Computed values

the reaction CH3CH(CH3)NC(CH3)NC(CH3)CH3* → CH3CH(CH3)NC(CH3)N* + CH3CCH3* on Al/Cu-terminated θ-CuAl2(101) was studied in r2SCAN+rVV10//rev-vdW-DF2 (remark: not checked against measurements), where its ΔrE for separately adsorbed species equals -0.16 eV.
Interstitial Fe in rhombohedral LaAlO3 (space group R-3c) (in the lowest form on its migration path) was studied in r²SCAN (remark: rough, as the host's stress is far from linear; a rival form or path lies close; not checked against measurements), where its defect relaxation volume in charge state +3 at EF = E_VBM equals 19.6 Å³ and its relaxation volume at charge +3, Fermi level at the bottom of the conduction band equals 16.7 Å³.